formula, functional, minimum adsorbate–surface C–Cu distance [Å], minimum adsorbate–surface O–Cu distance [Å], "r_max(C–H), adsorbate-internal bonds [Å]", longest carbon-carbon bond length in the adsorbate [Å], "r_max(C–O), adsorbate-internal bonds [Å]"
CHC(O)CHO/Cu(111) adsorption system, rev-vdW-DF2, 2.03, 1.97, 1.12, 1.52, 1.29